an extra O atom in amorphous Ru50Zr50, in one cell, at the highest saddle of the easiest endless path, with nearby atoms Zr 2.04, Zr 2.04, Ru 2.06 Å away, without zero-point energy | RPBE on rescaled r²SCAN geometries (remark: not checked against measurements; for H in metallic glasses such barriers are mostly above the measured ones; a learned potential made the glass) | activation energy of permeability (per atom, from triplet-state O2 gas): -2.22 eV
excess argon atom in a-Ta2N, in one cell, at the highest saddle of the easiest endless path, with nearby atoms Ta 2.38, Ta 2.41, Ta 2.42, N 2.52, Ta 2.56, N 2.58, N 2.73 Å away, without zero-point energy | r²SCAN (remark: not checked against measurements; the chain of hops may not join up in DFT; for H in metallic glasses such barriers are mostly above the measured ones; a learned potential made the glass) | activation energy of permeation per atom, from Ar gas: 9.35 eV
an extra N atom in amorphous Ta50N32O18, mean over cells, without zero-point energy | r²SCAN (remark: not checked against measurements; a cell of the glass isn't fully settled; the settled glass's own saddles weren't calculated, which makes the barrier unsure; an unconverged hop may be higher; exchange with the host's own atoms wasn't searched, and may be easier; for H in metallic glasses such barriers are mostly above the measured ones; a learned potential made the glass) | activation energy of permeability (per atom, from N2 gas): 0.29 eV
excess helium atom in a-Ta2N, single cell, highest saddle point on the lowest-barrier percolation path, Ta neighbors at 1.82, 2.05 and 2.19 Å, no ZPE correction | PBEsol on rescaled r²SCAN geometries (remark: not checked against measurements; one hop may have a higher saddle; for H in metallic glasses such barriers are mostly above the measured ones; a learned potential made the glass) | activation energy of permeation per atom, from He gas: 3.92 eV
an extra S atom in amorphous Ti42Si8N50, mean over cells, without zero-point energy | r²SCAN (remark: not checked against measurements; a cell of the glass isn't fully settled; the settled glass's own saddles weren't calculated, which makes the barrier unsure; for H in metallic glasses such barriers are mostly above the measured ones; a learned potential made the glass) | activation energy of permeability (per atom, from triplet-state S2 gas): 1.04 eV